Y$_7$Sc$_7$Te$_2$Se$_{12}$ (R3) (well-separated dopants) was studied in optB88-vdW (remark: doubtful: it includes the strain energy of another functional's geometry), where its pair interaction energy (negative = attractive) equals -0.057 eV.
Lanthanum-site barium in La$_2$Ir$_3$CoSi$_4$ (P$\bar{4}$m2) (1/6 substitution) was studied in GAM, where its density of electronic states g(E) within roughly 0.4 eV on either side of the Fermi level equals 0.539 states/eV per atom.
Within r2SCAN+rVV10, the (110) surface of Co3CuAl4 (P2/m) (4.6 Å film) is found to have a magnetic moment per atom of 0.25 μ_B/atom.
the (100) BaMgAu$_2$Ga surface (I$\bar{4}$m2) (6.6 Å thick layer) was studied in BEEF-vdW (remark: doubtful: it includes the strain energy of another functional's geometry), where its surface energy γ equals 0.71 J m-2.
Within BLYP, Lu substituting for Ag in AgGaTe2 (I-42d) (1 in 8) (remark: doubtful) is found to have a substitutional energy of -1.23 eV.
Neutral antisite sulfur on the tellurium sublattice in ZrPtS$_3$Te (P3m1) (relative to the pure elements, supercell of 24 atoms) was studied in rVV10, where its E$_f$ equals -0.52 eV.
Within PBEsol, titanium-site hafnium in TiMoCu (P4/nmm) (1/8 substitution) is found to have a substitutional energy of 0.16 eV.
Within r2SCAN+SOC, a neutral zinc vacancy defect in Ba$_4$Rh$_2$AuZn (P$\bar{6}$m2) (supercell size: 32 atoms) is found to have a density of electronic states g(E) within roughly 0.4 eV on either side of the Fermi level of 0.702 states/eV per atom.